Simulation summary

r²SCAN, with a core hole predicts that TmPt2Al (Fm-3m) (element: Al) has a site-averaged aluminum 2p3/2 XPS binding energy calculated with a core hole of 73.21 eV and a site-to-site spread in Al 2p3/2 binding energy (max − min) of 0.00 eV.
r²SCAN, with a core hole predicts that Tm4Pt17Al3 (P4/mmm) (element: Al) has a site-averaged aluminum 2p3/2 XPS binding energy calculated with a core hole of 73.26 eV and a site-to-site spread in Al 2p3/2 binding energy (max − min) of 0.33 eV.